* 5L WSe2 (AbA BcB AbA CaC AbA), atomic planes listed from the bottom, A/B/C for anions and a/b/c for cations: r2SCAN+rVV10 vertical distance between the adjacent surface atomic planes of layers 1 and 2, counted from the bottom 3.276 Å, vertical distance between the adjacent surface atomic planes of layers 2 and 3, counted from the bottom 3.268 Å, vertical distance between the adjacent surface atomic planes of layers 3 and 4, counted from the bottom 3.269 Å, vertical distance between the adjacent surface atomic planes of layers 4 and 5, counted from the bottom 3.277 Å